Simulation summary

## GeRh$_{4}$TiZn$_{2}$ (#123), P4/mmm order with 33% unlike pairs
HSE06 hybrid DFT results
remark: doubtful: it includes the strain energy of another functional's geometry
E$_{rel}$ (reference: P4/mmm ordering, 100% unlike pairs): -25.98 meV per atom

## MgMnRu4Ga2 (Immm)
r2SCAN meta-GGA results
remark: doubtful: it includes the strain energy of another functional's geometry
E$_{rel}$ (reference: P4/mmm ordering, 100% unlike pairs): 2.971 meV per atom

## Ru2CoNiAl4 (P4/mmm), P4/mmm order with 33% unlike pairs
SCAN results
remark: doubtful: it includes the strain energy of another functional's geometry
E$_{rel}$ (reference: P4/mmm ordering, 100% unlike pairs): 47.96 meV per atom

## CuGa$_{2}$Rh$_{4}$Zn (#107)
vdW-DF-cx results
remark: doubtful: it includes the strain energy of another functional's geometry
E$_{rel}$ (reference: P4/mmm ordering, 100% unlike pairs): 16.28 meV per atom

## MgTiRh4Zn2 (I-4m2)
HSE06 hybrid DFT results
remark: doubtful: it includes the strain energy of another functional's geometry
E$_{rel}$ (reference: P4/mmm ordering, 100% unlike pairs): 15.52 meV per atom

## As$_{2}$AuCuSr$_{4}$ (#123), P4/mmm order with 33% unlike pairs
SevenNet-l3i5 (machine-learned potential) results
E$_{rel}$ (reference: P4/mmm ordering, 100% unlike pairs): 19.70 meV per atom

## AlCo$_{4}$GaNb$_{2}$ (#119)
r2SCAN meta-GGA results
remark: doubtful: a missing or small moment may come from starting with too little spin, or none
E$_{rel}$ (reference: P4/mmm ordering, 100% unlike pairs): 253.8 meV per atom

## ScTiCu4In2 (I4mm)
optPBE-vdW results
remark: doubtful: it includes the strain energy of another functional's geometry
E$_{rel}$ (reference: P4/mmm ordering, 100% unlike pairs): 118.1 meV per atom